{"compound": "corundum-type In2O3", "method": "GGA-PBEsol", "electron effective mass [m₀]": 0.13, "experiment": "In2O3 (Ia-3): electron mass = 0.3 m_e (crystalline)"}
{"compound": "Al2TaNbO8", "space_group": "Pnc2, No. 30", "system": "W(Ta), 1 of 4 replaced", "method": "PBE0", "remark": "doubtful: differences from other cells or methods may come from unequal k-meshes, smearings or other settings", "highest spin moment of any atom [Bohr magnetons]": 0.429}
{"compound": "PbCdTe2 (11-20)", "space_group": "R-3m, No. 166", "system": "film thickness 4.4 Å", "method": "GGA-PBE", "ionisation energy [eV]": 4.77}
{"compound": "BiSbSTe2", "space_group": "R3m", "system": "sheet, 3 layers", "method": "PBE+D3(BJ)", "remark": "doubtful: the gap is so narrow that the bands may be inverted", "electron effective mass [m₀]": 0.13}